First-principles data

Task: estimate the HSE06 result for orthorhombic AlYC (Cmcm, #63).
Answer: calculated energy band gap 0.00 eV

Task: estimate the rev-vdW-DF2 result for cubic SnZnRhRu (F4̄3m, #216).
Answer: calculated energy band gap 0.00 eV

Q: What does AM05 give for orthorhombic Ag₄PdRh (Pmmm, #47)?
A: The calculated energy band gap is 0.00 eV.

Q: What does HSE06 give for orthorhombic Ba₅Se₄Te (Immm, #71)?
A: The calculated energy band gap is 2.58 eV.

Q: What does r2SCAN give for cubic CoMoCr₂ (Fm3̄m, #225) (remark: doubtful)?
A: The calculated energy band gap is 0.00 eV.

Task: estimate the N12 result for cubic Sn₂Rh (Fm3̄m, #225) (biaxially strained by -2% in the (001) plane).
Answer: calculated energy band gap 0.00 eV
Experiment gives unstrained Sn2Rh (C16, I4/mcm) a band gap of 0 eV (a metal, no gap).

Task: estimate the r²SCAN-L result for monoclinic VTa₂HfC₂ (Pm, #6).
Answer: calculated energy band gap 0.00 eV

Q: What does LDA give for orthorhombic CdZn₂S₂Se (Cmc2₁, #36)?
A: The calculated energy band gap is 1.42 eV.

Q: What does r2SCAN give for Cd2Zn2Se3Te (Pm) (+6.75% shear strain between [001] and [010])?
A: The calculated energy band gap is 1.13 eV.

Q: What does GLLB-SC give for tetragonal In₂CdSiN₄ (I4̄2m, #121) (under 15 GPa pressure)?
A: The calculated energy band gap is 1.70 eV.

Q: What does HSE06 give for TlSe-type GaInTe₂ (under biaxial strain of +2% in the (110) plane, other dimensions fixed)?
A: The calculated energy band gap is 0.37 eV.

Task: estimate the PBEsol+D3 result for monoclinic AuCs₄HCl₂ (P2/m, #10).
Answer: calculated energy band gap 2.31 eV

Q: What does PBEsol give for LaPt2AgSi2 (P-3m1)?
A: The calculated energy band gap is 0.00 eV.

Q: What does r²SCAN-L give for HfGaAl2 (I4/mmm)?
A: The calculated energy band gap is 0.00 eV.

Q: What does mBEEF give for cubic MoWHfTa (F4̄3m, #216)?
A: The calculated energy band gap is 0.00 eV.

Q: What does LDA give for tetragonal Zn₂La₂AsSbO₂ (P4mm, #99) (remark: doubtful: the gap is so narrow that the bands may be crossed or inverted)?
A: The calculated energy band gap is 0.04 eV.

Q: What does HSE12 give for orthorhombic zirconium monogermanide (Cmcm, #63) (biaxially strained by -1.5% in the (001) plane)?
A: The calculated energy band gap is 0.00 eV.
When unstrained ZrGe (Pnma) is measured, the band gap is 0 eV (metallic, no gap).

Task: estimate the TPSSh result for InAl2NP2 (I-4m2) (-4.5% uniaxial strain along [001]).
Answer: calculated energy band gap 1.33 eV

Task: estimate the r2SCAN result for rhombohedral HgNa₂Rb₂P₂ (R3̄m, #166).
Answer: calculated energy band gap 1.17 eV

Task: estimate the HSE06 result for Co3PtN (Pm-3m).
Answer: calculated energy band gap 0.00 eV

Task: estimate the r2SCAN result for rhombohedral ZnMgTe₂ (R3m, #160).
Answer: calculated energy band gap 1.87 eV

Task: estimate the PBEsol result for Sc2ZnGeN4 (I-4) (+2.4% biaxial strain in the (110) plane, other dimensions held).
Answer: calculated energy band gap 2.62 eV

Q: What does r2SCAN give for tetragonal TaCa₂O₄ (I4/mmm, #139) (under 2 GPa pressure)?
A: The calculated energy band gap is 0.00 eV.

Task: estimate the evGW0@PBEsol result for tetragonal InCuBe₂S₄ (I4̄2m, #121) (constrained to the Be₂CuGaS₄ lattice).
Answer: calculated energy band gap 3.09 eV